crystal & theory & B-I distance (new bond in the first product) [Å] & B-I Mayer bond order (new bond in the first product) & Hirshfeld charge on the B in the first product [e] & H-Cl distance (new bond in the second product) [Å] & H-Cl Mayer bond order (new bond in the second product) \\
\hline
BCl2I + HI → BClI2 + HCl (gas-phase protonolysis) & ωB97X-D3(BJ) & 2.10 & 1.33 & 0.06 & 1.28 & 0.99 \\